Computed values

r²SCAN, against HSE06's band edges predicts that fluorine at an interstitial site (F_i) in Cd4SeS3 (space group Pmn21) has a depth of the donor charge transition level from the CBM of 1.48 eV, a defect acceptor level above the valence band edge of 0.52 eV and a depth of the defect's deepest level from the nearer band edge of 0.52 eV.